Calculated properties

Compound; Space group; Case; Functional; Remark; Result
tetragonal BaMgPt2Si; I-4m2; -; PBEsol; -; calculated band gap 0.00 eV
tetragonal Ba2Se3; I41md; -; HISS+SOC; -; volume 32.3 Å³ per atom
monoclinic Au4Cr; C2/m; ε_biax = +4.5% in the (001) plane; HSE06; -; volume 17.8 Å³ per atom
Ga3AlN4; I-42m; -1.5% uniaxial strain along [001]; r2SCAN; -; mean transverse strain 0.544 %
Lu2ZnIn; I4/mmm; -; HSE06; -; "density of states within about 0.4 eV of the Fermi level 0.479 states/eV per atom; highest zone-centre vibration of the computed cell 162.4 cm⁻¹"
tetragonal Ge2Nb2Y; I4/mmm; at the lattice parameters of YV2Ge2; rSCAN; -; calculated band gap 0.00 eV
trigonal BaCu2GeS4; P3121; -; PBEsol; doubtful; static dielectric constant 11.7
monoclinic Ga3SSbSe4Te; Cm; -; r2SCAN; doubtful; hole mass (harmonic mean over directions) 1.171 m_e
NiPtO3; R-3; -; RS-DDH; -; magnetic moment 0.00 μB per atom
tetragonal CuLuNO; P4/mmm; -; PBEsol+DMFT; -; "largest lasting moment of a d shell in the paramagnet 0.017 μB; largest instantaneous moment of a d shell 0.402 μB; mass enhancement of the quasiparticles 1.004"
orthorhombic IO3Rb; Pmn21; -; GW (G0W0@r2SCAN); -; "onset of strong absorption (10 per μm) 4.494 eV; reflectance at 589 nm 11.26 %; refractive index at 589 nm 2.010; extinction coefficient at 589 nm 0.000; refractive index at 193 nm 2.015; extinction coefficient at 193 nm 0.972"
trigonal CoO6PbRu; P312; at 8 GPa; optB88-vdW; -; magnetic moment 0.08 μB per atom